[PBEsol on HSE06 geometries] zinc-blende gallium arsenide (F-43m, no. 216), Ta-for-Ga substitution, charge 0, spin 1, about Td symmetry, nucleus: Ta with 4 As at 2.52 Å, part of the defect and with the most spin (remark: transition-metal guests' couplings missed their lab check; the orbital term is left out, and may be large; the isotropic part lacks core polarization): tantalum-181 axial hyperfine constant (A∥ − a)/2 = 0.00 MHz
[r2SCAN on HSE06 geometries] monoclinic HfO2 (P21/c), Al on Hf's site next to Ta on Hf's site, charge -1, spin 1/2, about C1 symmetry, nucleus: Ta with 7 O at 2.02 to 2.23 Å, part of the defect and with the most spin (remark: transition-metal guests' couplings missed their lab check; the orbital term is left out, and may be large; the isotropic part lacks core polarization; in a test radical the isotropic part was over 25% off the all-electron value): tantalum-181 axial hyperfine constant (A∥ − a)/2 = 65.7 MHz
[HSE06] baddeleyite (zirconia), defect pair of a Ta-for-Zr substitution and a Sc-for-Zr substitution, charge -1, spin 1/2, about C1 symmetry, nucleus: Ta with 7 O at 2.02 to 2.24 Å, part of the defect and with the most spin (remark: transition-metal guests' couplings missed their lab check; the orbital term is left out, and may be large; the isotropic part lacks core polarization; in a test radical the isotropic part was over 25% off the all-electron value): tantalum-181 axial hyperfine constant (A∥ − a)/2 = 69.3 MHz
[r2SCAN on HSE06 geometries] ordered Hf0.5Zr0.5O2 (Pc, no. 7), defect pair of an O monovacancy and a Ta-for-Hf substitution, polar orthorhombic phase, Hf and Zr in alternate (001) planes, charge 0, spin 1/2, on the O site with 2 Hf and 2 Zr at a mean 2.19 Å, about C1 symmetry, nucleus: Ta with 6 O at 2.03 to 2.18 Å, part of the defect and with the most spin (remark: transition-metal guests' couplings missed their lab check; the orbital term is left out, and may be large; the isotropic part lacks core polarization; in a test radical the isotropic part was over 25% off the all-electron value): tantalum-181 axial hyperfine constant (A∥ − a)/2 = -45.4 MHz